{"formula": "monoclinic ZrO2", "case": "Cl_O–N_O, charge +3, spin 1/2, on the O site with 3 Zr at a mean 2.09 Å and the O site with 3 Zr at a mean 2.09 Å, about C1 symmetry, nucleus: Zr with 6 O at 2.07 to 2.34 Å and 1 N at 2.26 Å, 2.26 Å from the atom with the most spin", "xc": "HSE06", "remark": "the isotropic part is numerically unsure by about 3 MHz; the isotropic part lacks core polarization", "isotropic component of the ⁹¹Zr hyperfine tensor [MHz]": 6.56}